Calculations on RbKGa₂H₄ [#38] with G0W0 from r2SCAN yield a least direct gap by G0W0 from r2SCAN of 2.18 eV and an excess of the least direct gap over the band gap by G0W0 from r2SCAN of 0.02 eV. Calculations on Sr₄N₂BrF [#166] with G0W0 from r2SCAN yield a least direct gap by G0W0 from r2SCAN of 3.11 eV and an excess of the least direct gap over the band gap by G0W0 from r2SCAN of 0.11 eV. With G0W0 from r2SCAN, we obtain for ZnAlPSe [Pmc21] (start: r²SCAN) a least direct gap by G0W0 from r2SCAN of 3.63 eV and an excess of the least direct gap over the band gap by G0W0 from r2SCAN of 0.11 eV. With G0W0 from r2SCAN, we obtain for KSrCl₃ [#63] a least direct gap by G0W0 from r2SCAN of 8.51 eV and an excess of the least direct gap over the band gap by G0W0 from r2SCAN of 0.00 eV. Calculations on Sr5(PO4)3Br [P63/m] with G0W0 from r2SCAN yield a least direct gap by G0W0 from r2SCAN of 8.17 eV and an excess of the least direct gap over the band gap by G0W0 from r2SCAN of 0.09 eV. Calculations on KInI₂ [#123] (start: r²SCAN) with G0W0 from r2SCAN yield a least direct gap by G0W0 from r2SCAN of 2.95 eV and an excess of the least direct gap over the band gap by G0W0 from r2SCAN of 0.00 eV. Calculations on KGaH₂ [#63] with G0W0 from r2SCAN yield a least direct gap by G0W0 from r2SCAN of 2.29 eV and an excess of the least direct gap over the band gap by G0W0 from r2SCAN of 0.00 eV. Calculations on OsInGa₂ [#31] (start: r²SCAN) with G0W0 from r2SCAN yield a least direct gap by G0W0 from r2SCAN of 1.27 eV and an excess of the least direct gap over the band gap by G0W0 from r2SCAN of 0.40 eV. With G0W0 from r2SCAN, we obtain for Be₂B₂O₅ [#36] (start: r²SCAN) a least direct gap by G0W0 from r2SCAN of 11.33 eV and an excess of the least direct gap over the band gap by G0W0 from r2SCAN of 0.22 eV. Calculations on BaP2O6 [Pc] (start: r²SCAN) with G0W0 from r2SCAN yield a least direct gap by G0W0 from r2SCAN of 8.77 eV and an excess of the least direct gap over the band gap by G0W0 from r2SCAN of 0.00 eV. With G0W0 from r2SCAN, we obtain for Rb2MgSbI [P4/nmm] (start: r²SCAN) a least direct gap by G0W0 from r2SCAN of 2.15 eV and an excess of the least direct gap over the band gap by G0W0 from r2SCAN of 0.00 eV. Calculations on Cd3SeO6 [R3] (start: r²SCAN) with G0W0 from r2SCAN yield a least direct gap by G0W0 from r2SCAN of 2.07 eV and an excess of the least direct gap over the band gap by G0W0 from r2SCAN of 0.05 eV. Calculations on Li₂SiO₃ (lithium metasilicate) [#36] with G0W0 from r2SCAN yield a least direct gap by G0W0 from r2SCAN of 9.35 eV and an excess of the least direct gap over the band gap by G0W0 from r2SCAN of 0.36 eV. Calculations on RbBF₄ (rubidium tetrafluoroborate) [#141] (start: r²SCAN) with G0W0 from r2SCAN yield a least direct gap by G0W0 from r2SCAN of 13.07 eV and an excess of the least direct gap over the band gap by G0W0 from r2SCAN of 0.00 eV. With G0W0 from r2SCAN, we obtain for Na₃AlF₆ (sodium aluminum fluoride) [#225] a least direct gap by G0W0 from r2SCAN of 11.49 eV and an excess of the least direct gap over the band gap by G0W0 from r2SCAN of 0.00 eV. With G0W0 from r2SCAN, we obtain for LiAlSiO₄ [#20] (start: r²SCAN) a least direct gap by G0W0 from r2SCAN of 8.78 eV and an excess of the least direct gap over the band gap by G0W0 from r2SCAN of 0.00 eV. Calculations on SnSi₃S₈ [#1] (start: r²SCAN) with G0W0 from r2SCAN yield a least direct gap by G0W0 from r2SCAN of 4.26 eV and an excess of the least direct gap over the band gap by G0W0 from r2SCAN of 0.05 eV. Calculations on SiO2N [R3] with G0W0 from r2SCAN yield a least direct gap by G0W0 from r2SCAN of 10.49 eV and an excess of the least direct gap over the band gap by G0W0 from r2SCAN of 0.12 eV. Calculations on Li₂ZrS₃ [#15] (start: r²SCAN) with G0W0 from r2SCAN yield a least direct gap by G0W0 from r2SCAN of 2.44 eV and an excess of the least direct gap over the band gap by G0W0 from r2SCAN of 0.05 eV. Calculations on Tb₂O₂S (terbium oxysulfide) [#164] with G0W0 from r2SCAN (remark: 4f levels left out) yield a least direct gap by G0W0 from r2SCAN of 4.94 eV and an excess of the least direct gap over the band gap by G0W0 from r2SCAN of 0.15 eV. With G0W0 from r2SCAN, we obtain for MoOCl4 [I4] a least direct gap by G0W0 from r2SCAN of 2.85 eV and an excess of the least direct gap over the band gap by G0W0 from r2SCAN of 0.11 eV. With G0W0 from r2SCAN, we obtain for LaInBr₄ [#141] (start: r²SCAN) a least direct gap by G0W0 from r2SCAN of 4.44 eV and an excess of the least direct gap over the band gap by G0W0 from r2SCAN of 0.31 eV. With G0W0 from r2SCAN, we obtain for Ti3Pt4Sb4 [I-42m] (start: r²SCAN) a least direct gap by G0W0 from r2SCAN of 1.26 eV and an excess of the least direct gap over the band gap by G0W0 from r2SCAN of 0.14 eV. Calculations on LiGeTaO5 [Cc] (start: r²SCAN) with G0W0 from r2SCAN yield a least direct gap by G0W0 from r2SCAN of 6.12 eV and an excess of the least direct gap over the band gap by G0W0 from r2SCAN of 0.00 eV.